Computed values

Formula & Space group & Case & Method & Remark & Result \\
\hline
single Zn atom on freestanding 1H-WSe2 monolayer with an Se divacancy formed by removing the top and bottom Se atoms of one column & - & - & r2SCAN+rVV10 & not checked against measurements; assumes that the spin changes freely & activation energy for penetration of the sheet from the site where it lands 1.89 eV \\
an extra Ga atom in amorphous SiBCN with 8% H & - & charge +1, mean over cells & HSE06 on r2SCAN geometries & not checked against measurements; the glass is a bond-switching model; the guest binds to a flaw of the glass in some cells; may be too low, as a lower state was found; a lower path may be missing & diffusion barrier for 10 Å of travel starting at the global-minimum site 2.28 eV \\
Si & - & W interstitial (W_{i}), charge +1, spin 1/2, about C3v symmetry, nucleus: Si with 4 Si at 2.35 to 2.36 Å, 6.09 Å from the atom with the most spin, mean of 6 alike & HSE & sensitive to the k-mesh; the isotropic part lacks core polarization & ²⁹Si HFC Axx (principal value of smallest magnitude) -3.78 MHz; middle principal silicon-29 HFC value by magnitude -3.86 MHz; silicon-29 hyperfine interaction along the principal axis of strongest coupling -5.48 MHz \\
monoclinic HfO2 & P21/c & Zr on Hf's site next to interstitial N, charge +3, C1 symmetry, local vibrational mode: the highest of 2 & r²SCAN & its lab check passed, but had no case like this; the structure may be metastable in r2SCAN & harmonic vibrational frequency 1029 cm-1; harmonic frequency calculated in the 96-atom host supercell with one k-point 1029 cm-1; harmonic vibrational frequency with the defect's ¹⁴N replaced by ¹⁵N 1004 cm-1 \\
RhCl(PF3) adsorbed on the Rh (211) facet & - & - & rev-vdW-DF2 & some starts fell apart, so it may be short-lived & adsorbate net charge from Bader charge analysis -0.31 e; ΔΦ_ads at an area of 1.07 nm² per adsorbate 0.34 eV; wavenumber of the stiffest harmonic adsorbate mode 823 cm-1 \\
Si-doped layered hexagonal Al0.75Sc0.25N with charge-compensating cation vacancies (Si on 18.8%, vacancies on 6.25% of cation sites), layers held flat & - & zero external stress, random alloy modelled by one Al24Sc12Si9N48 SQS & HSE06 on r2SCAN+rVV10 geometries & this method missed its lab check & calculated energy band gap (counting any defect levels) 3.15 eV \\
Sn substituting for Ga together with added F near the amorphous SiO2/amorphous InGaZnO4 interface (structural model 2) & - & 2.5 Å deep in a-InGaZnO4, measured from interface 1 & HISS & one site in one model; one charge is only metastable; includes a wider rearrangement of the stack; the same calculation in HSE06 missed its lab check & E(+1/0) − EV, with EV of amorphous InGaZnO4 -1.60 eV \\
wurtzite-structure AlN containing 8.33 at.% zinc and 8.33 at.% silicon relative to total cations & - & (0001) growth plane, +2% biaxial strain, disorder represented by a single quasi-random Al40Zn4Si4N48 supercell & r2SCAN+rVV10 & not checked against measurements & √(C33^D/ρ) 10.23 km s⁻¹ \\
IrCl(CO)3* + Al* → Ir(CO)3* + AlCl* on the Al/Ir-terminated IrAl(110) surface & - & - & harmonic transition-state theory on optB88-vdW//rev-vdW-DF2 & the same calculation in rev-vdW-DF2 missed its lab check on barriers; only an estimate, as no saddle converged & log10 k_fwd (s⁻¹ per site, unit coverages) at 200 °C 13.0; log10 k_fwd (s⁻¹ per site, unit coverages) at 300 °C 13.1; log10 k_fwd (s⁻¹ per site, unit coverages) at 400 °C 13.1; log10 kb (s⁻¹ per site, unit coverages) at 300 °C -2.9 \\
polar orthorhombic (Pca21) HfO2 with Si on 6.25% of the cation sites and uncompensated vacancies on 1.56% of the O sites & - & stress-free, one quasi-random Hf30Si2O63 cell, single domain, axis 1 the long one and 3 along the polarization as counted from fluorite & r2SCAN+rVV10 & not checked against measurements & elastic constant C44 90 GPa; elastic constant C55 65 GPa; elastic constant C66 110 GPa \\
the gas-phase dissociative electron attachment e⁻ + TaCl5(py) → TaCl4(py) + Cl⁻ & - & py: pyridine & r2SCAN-D4//ωB97X-D3(BJ) & not checked against measurements & 0 K thermochemical threshold energy 0.34 eV \\
Zn substituting for Si at the (110) twin boundary in MnP-type NiSi & - & one solute atom per 0.68 nm² & r²SCAN & not checked against measurements; the fracture surfaces are metastable & change in ideal work of separation per segregant atom, Rice-Wang thermodynamic model, segregant at its most favourable site on either fracture surface (negative if embrittling) 0.15 eV; change in ideal work of separation per area, solute in its most stable free-surface site on either side 0.04 J m-2; surface segregation energy from a substitutional site in bulk NiSi, solute at its most stable site on either fracture surface (negative if bound) -0.19 eV \\
gaseous LuF2 & - & name: lutetium difluoride & B2GP-PLYP-D3(BJ)//ωB97X-D3(BJ) & not checked against measurements & vertical ionization potential 7.08 eV; first adiabatic ionization energy 7.02 eV; vertical electron affinity 1.30 eV; adiabatic EA 1.36 eV; vertical photodetachment energy of the anion 1.40 eV \\
bare copper(111) & - & RuO4 adsorbed on a full inhibitor layer of benzotriazole (bound by benzotriazole → C6H4N3* + ½ H2; 4.7 per nm²), simulation cell cross-section 1.48 nm² & transition-state theory on rev-vdW-DF2//r2SCAN+rVV10 & not checked against measurements; it binds more strongly between the inhibitors; the adsorbed precursor is ionized, so this holds only at about one per cell; with estimated vibrations & molecular desorption activation energy from the local Arrhenius slope at 250 °C 0.51 eV; log10 k_des (k_des in s⁻¹) for desorption of the intact molecule at 150 °C 9.3; log10 k_des (k_des in s⁻¹) for desorption of the intact molecule at 250 °C 10.5; log10 k_des (k_des in s⁻¹) for desorption of the intact molecule at 350 °C 11.3 \\
formation of rearranged SiH3O⁺ from Al(OSiH3) by electron impact in the gas phase (other products: Al + 2e⁻) & - & - & CCSD(T)//ωB97X-D3(BJ) & not checked against measurements & 0 K thermochemical threshold energy 12.14 eV \\
reaction [NbOCl(OH)3(H2O)]⁻(aq) ⇌ [NbOCl(OH)4]²⁻(aq) + H⁺(aq) & - & - & PBE0-D3(BJ)/SMD//B3LYP-D4 with 12 explicit outer waters & the same calculation in ωB97M-V/SMD missed its lab check; the method's mean absolute error on like measurements is 2.2 log units; a species often fell apart among outer waters & pK_a at 25 °C 7.4 \\
adlayer of C atoms on Mo/Si-terminated t-MoSi2(110) & - & cell cross-section 1.25 nm^2 & rev-vdW-DF2 & not checked against measurements; the surface itself rearranges; lies above a mixture of thinner and denser layers in rev-vdW-DF2 & average formation energy per adsorbate at a coverage of 5.6 nm⁻², relative to gas-phase CH4 and H2 2.21 eV \\
SiBr3⁻ + Br dissociation channel of electron attachment to an isolated SiBr4 molecule & - & - & CCSD(T)//ωB97X-D3(BJ) & not checked against measurements & 0 K thermochemical threshold energy 0.62 eV \\
gaseous TiCl3Br⁺ & - & doublet, cation of: bromotrichlorotitanium & ωB97X-D3(BJ) & - & Hirshfeld charge on Ti 0.53 e; minimum Hirshfeld charge on a single Cl atom 0.04 e; highest Hirshfeld charge on any Cl atom 0.09 e; Hirshfeld charge on Br 0.32 e; Hirshfeld atomic spin population of titanium -0.02; minimum Hirshfeld spin population on any Cl atom 0.01 \\
La-doped antipolar orthorhombic Pbca Hf0.5Zr0.5O2 with 6.25% La on the cation sites and 1.56% charge-compensating O vacancies on the O sites & - & Hf15Zr15La2O63 SQS supercell, one configuration, matched to the polar phase's (111) plane at -3% biaxial strain, own lowest-energy orientation & r2SCAN+rVV10 & - & mean La charge state from Bader partitioning, positive for electron loss 2.12 e; mean Hf charge state from Bader partitioning, positive for electron loss 2.72 e; mean Zr charge state from Bader partitioning, positive for electron loss 2.67 e; mean O charge state from Bader partitioning, positive for electron loss -1.35 e \\
Cu5Sn2Te7 & #5 & r2SCAN-relaxed structure, b < c < a & r2SCAN + Boltzmann transport with a constant mean free path & this method missed its lab check; without dispersion, so weakly bound layers or chains may lie too far apart & direction-averaged ordinary low-field Hall coefficient RH at 295 K (negative for electrons) 16.1 ×10⁻¹⁰ m³/C \\
atomic oxygen on Nb(110) & - & oxygen coverage of 1.6 nm⁻², most stable position & rev-vdW-DF2 & - & maximum host-atom displacement 0.20 Å; strain energy in the host matrix 0.16 eV \\
Cu2O(100) with 5.6 bridging OH/nm² (model of native copper oxide) & - & reaction O-[C6H11]* + Hf(NMe2)4 → O-Hf(NMe2)3* + [C6H11]NMe2 (Hf(NMe2)4 = tetrakis(dimethylamido)hafnium) at a full inhibitor layer of 3-hexyne (bound by hexyne + H* → C6H11*; 2.8 per nm²), 1.43 nm² slab cell, gas phase at 10 Pa & transition-state theory on HSE06-D3(BJ)//r2SCAN+rVV10 & not checked against measurements; a higher saddle may lie on the way; from a constrained structure, not a true saddle; with estimated vibrations & log10 of the surface reaction rate constant relative to the adsorbed state, k in s⁻¹, T = 250 °C -24.1 \\
wurtzite AlN with Mg on 8.33% of the cation sites and Hf on 8.33% of the cation sites & - & (0001) film at -1% biaxial strain, one quasi-random Al40Mg4Hf4N48 cell & LDA & not checked against measurements & √(C33^D/ρ) 9.18 km s⁻¹ \\
amorphous SiO2 with a surface OH density of 4.1 nm⁻² & - & surface O atom (bonded to Si, and to Hf of the adsorbate; 0.4 Å below the adsorbate-free surface's top heavy atom) beside the adsorbed product of the step O-H* + Hf(NEtMe)4 → O-Hf(NEtMe)3* + HNEtMe, adsorbed at a surface density of 0.69 × 10¹⁴ per cm² & r2SCAN ΔSCF on r2SCAN+rVV10 geometries & its lab check passed, but had no case like this; one small patch, and a learned potential made the glass; the surface is metastable, as it has a lower form; the product may have lower forms & O 1s binding energy (referenced to the vacuum level of the adsorbate-free surface, calibrated to one measured line) 536.74 eV; ΔEB(O 1s) relative to the substrate line -1.46 eV; initial-state contribution to the O 1s core-level shift relative to the substrate peak -0.83 eV; final-state component of the O 1s CLS (referenced to the substrate line) -0.63 eV \\
gas-phase dissociative electron attachment e⁻ + ZnEt(OEt) → Zn(OEt) + C2H5⁻ & - & - & PBE0-D3(BJ)//ωB97X-D3(BJ) & not checked against measurements & 0 K thermochemical threshold energy 3.22 eV \\
aqueous cleavage of the Si-O bond of SiH-O at a corner of the cage Si4O6, whose other corners bear H (a cluster model of hydrogen silsesquioxane) by F⁻ & - & microsolvated by 3 extra waters, 1 mol/L etchant, associative route & PBE0-D3(BJ)/SMD//B3LYP-D4 & this method missed its lab check; rough, as its top isn't a saddle & Gibbs energy of activation at 25 °C taken as the largest increase from the reactants or any preceding minimum 40.6 kJ mol⁻¹; log10 of the pseudo-first-order Eyring rate constant per bond in s⁻¹ at 25 °C and 1 mol/L etchant 5.7 \\
the gas-phase dissociative electron attachment e⁻ + GeH3F → GeH2F + H⁻ & - & - & ωB97M-V//ωB97X-D3(BJ) & not checked against measurements & 0 K thermochemical threshold energy 2.77 eV \\
intermediate in the aqueous cleavage of the Ge-H bond of Ge(GeH3)(OH)2-H (a cluster model of germanium) by HF2⁻ & - & 3 further explicit waters, etchant at 1 mol/L, associative path; at this point: adduct & ωB97M-V/SMD//B3LYP-D4 & - & Wiberg bond index of the Ge–H bond to the leaving group 0.90; IAO atomic charge at the Ge centre 1.06 e; partial charge on the leaving hydrogen from intrinsic atomic orbital analysis -0.12 e; Wiberg bond order of the new Ge–F bond 0.37 \\
amorphous InGaZnO4 (cooled at 3 K/ps) & - & Ga atom (bonded to 4 O; 3.96 Å from the defect) at an O vacancy (charge 0; the missing O was bonded to 1 In, 1 Ga and 2 Zn; nearest metals In at 1.5 Å, Ga at 1.8 Å, Zn at 2.2 Å, Zn at 2.7 Å and Ga at 3.5 Å) & HSE06 on r2SCAN geometries & such values missed their lab check; a learned potential made the glass; includes a lasting rearrangement of the glass & C_Q (e²qQ/h) of ⁷¹Ga -13.9 MHz \\
oxidation of the Ge–Si bond in the SiGe cluster model Ge(GeH3)(SiH3)(OH)-SiH3 by HO2⁻ in water & - & 1 M etchant, +3 explicit H2O, multi-step oxidation & r2SCAN-D4/SMD//B3LYP-D4 & this method missed its lab check; the change with temperature is unreliable; ωB97M-V's barriers for Ge and SiGe are far above those from measured etch rates & log10 of the pseudo-first-order Eyring rate constant per bond in s⁻¹ at 80 °C and 1 mol/L etchant 8.3 \\
Al(acac)Cl* → AlCl* + acac* on the Al/Sc-terminated Al3Sc(111) surface & - & acac: acetylacetonate & rev-vdW-DF2 & this method puts whole depositions too far uphill & ΔE of reaction with adsorbates at infinite separation 0.13 eV \\